Simulation summary

Zn$_2$SnO$_4$ (P$_{4122}$) with F replacing 3.12% of the O atoms, i.e. 1.5×10²¹ F atoms per cm³, supercell with periodic neutral dopants, first shell 3 Zn and 1 Sn, lattice vectors of the undoped host (r2SCAN), local symmetry 1, scalar-relativistic (no SOC) | LAK on r²SCAN geometries (remark: the same calculation in HSE06 missed its lab check; another form is close in energy, and other methods may prefer it) | computed change in the band gap on doping (between the host-like band edges): -0.074 eV
bare Ru(0001), band of the umbrella of CH3 bonded to three Ru (one mode per cell) at the reacting site after the step OMe* → O* + CH3* (earlier: OMe is adsorbed alone), 1.0 nm² cell | rev-vdW-DF2 (remark: such values missed their lab check in r2SCAN+rVV10; the product may have lower forms) | harmonic wavenumber: 1165 cm-1
wurtzite ZnS doped with 4.17% Cd on the cation sites, zero stress, single Zn$_{46}$Cd$_2$S$_{48}$ SQS, homogeneous polarization switching via the nonpolar h-BN-like phase | r²SCAN+rVV10 | mean travel of the anions relative to the cations: 1.574 Å | effective charge of an anion over its travel: -1.98 e
amorphous multicomponent oxide with In, Ga and Zn cations in a mole ratio of 1:2:1, O atom (bonded to 1 Ga and 2 Zn; 3.50 Å from the defect) at an O vacancy holding one H (charge -1; as H on metal; the missing O was bonded to 1 In, 1 Ga and 1 Zn; nearest metals Ga at 1.8 Å, Zn at 2.1 Å, In at 2.6 Å, Zn at 3.0 Å and Ga at 3.2 Å) | r2SCAN (remark: such values missed their lab check; a learned potential made the glass; it may ionize in a larger cell; metals trap two of the electrons, and in HSE06 such forms are almost never as stable as charge +1) | quadrupole coupling C_Q of ¹⁷O: 5.11 MHz | field-gradient asymmetry η: 0.07
organosilicate glass (SiCOH) with 25% of its bridges as Si-CH$_2$-Si (Si$_{32}$C$_{16}$O$_{48}$H$_{32}$ model), reaction Si-O + CH3OH → Si-OCH3 + H-O of one molecule with one Si-O bond, before reaction, molecule adjacent to a single bond of length 1.63 Å selected for low TS energy, target Si bound to 4 O, departing O bound to 2 Si with a bond angle of 134° | r²SCAN+rVV10 (remark: the glass is a bond-switching model) | distance from the attacked Si to the leaving O: 1.62 Å | distance from the attacked Si to the molecule's O: 3.65 Å | distance from the molecule's O to the transferred H: 0.97 Å | distance from the leaving O to the transferred H: 4.00 Å
α-cristobalite SiO$_2$(101) slab with 4.9 single Si–OH groups per square nanometer of surface, reaction O-SiH2I* + OH → O-SiHI* + H2O (hydrogen abstraction by a radical; following O-H* + SiH2I2 → O-SiH2I* + HI; the grafted Si is bonded to one O of the surface), periodic cell with a 1.63 nm² cross section | HSE06-D3(BJ)//r²SCAN+rVV10 with a CCSD(T) cluster correction (remark: not checked against measurements) | reaction energy (from the separated reactants to the separated products): -1.23 eV | reaction energy (from the separated reactants to the adsorbed products, before desorption): -1.74 eV | desorption energy of the gaseous product: 0.50 eV
monoclinic gallium oxide, defect pair of an interstitial H atom and Ga-site Li (H$_{\mathrm{i}}$–Li$_{\mathrm{Ga}}$), charge 0, spin 1/2, on the Ga site with 4 O at a mean 1.84 Å, about C1 symmetry, nucleus: Ga with 6 O at 1.92 to 2.08 Å, 2.0 Å from the atom with the most spin | HSE06 | net spin on the atom (in its Voronoi cell): -0.006 electrons | net s spin on the atom (in its PAW sphere): -0.003 electrons | net p spin on the atom (in its PAW sphere): -0.006 electrons
amorphous multicomponent oxide with In, Ga and Zn cations in a mole ratio of 1:4:1, O atom (bonded to 3 Ga; 2.37 Å from the defect) at an O vacancy holding two H (charge +2; as one H on metal and a hydroxyl; the missing O was bonded to 1 In, 1 Ga and 2 Zn; nearest metals Zn at 1.9 Å, Zn at 2.0 Å, Ga at 2.2 Å, In at 2.4 Å and Ga at 3.5 Å) | LAK on r²SCAN geometries (remark: such values missed their lab check; a learned potential made the glass; the structure isn't a minimum in HSE06) | quadrupole coupling C_Q of ¹⁷O: 5.79 MHz
amorphous indium zinc oxide with an atomic In:Zn ratio of 1:3, O atom (bonded to 3 Zn; 2.87 Å from the defect) at interstitial H (charge -1; as a hydroxyl; nearest metals Zn at 2.4 Å, Zn at 2.9 Å, In at 2.9 Å, Zn at 2.9 Å and In at 3.0 Å) | HSE06 on r²SCAN geometries (remark: such values missed their lab check; a learned potential made the glass; it may ionize in a larger cell; metals trap two of the electrons, and in HSE06 such forms are almost never as stable as charge +1; includes a lasting rearrangement of the glass) | quadrupole coupling C_Q of ¹⁷O: 4.56 MHz
Hf0.5Zr0.5O2/SiO2 on Si(001), O atom (bonded to 2 Si at 1.59 to 1.72 Å with an angle of 149°; 2.3 Å from the defect's centre; 1.4 Å into the amorphous SiO2 from the Si/SiO2 interface at the channel's lower face) at interstitial H (charge -1; 2.5 Å into the amorphous SiO2 from the SiO2/Hf0.5Zr0.5O2 interface nearest the channel's lower face) in a stack | HSE06 ΔSCF (remark: atoms' shifts narrowly missed their lab check; one small model of the interface; atoms move off their sites) | core-level O 1s binding-energy shift (relative to the same atom without the defect): -1.86 eV
Ru(0001)/w-AlN(0001)/Ru(0001) junction in short circuit, 8 cation planes thick, hcp Ru strained to fit the film, abrupt single-domain model, with 1/3 N added for each outermost cation at its top interface, polarized toward the top interface | HSE06 band edges on the r²SCAN+rVV10 line-up (remark: this method missed its lab check) | electron barrier (interface that the polarization points away from): 3.20 eV | electron barrier (interface that the polarization points toward): 3.07 eV | hole barrier (interface that the polarization points away from): 2.47 eV | hole barrier (interface that the polarization points toward): 2.60 eV
gaseous Sn(vinyl)2, name: divinyltin | binary-encounter-Bethe (BEB) theory on Hartree-Fock orbitals with an ωB97M-V threshold (remark: this method missed its lab check) | peak total electron-impact ionization cross section: 14.4 Å²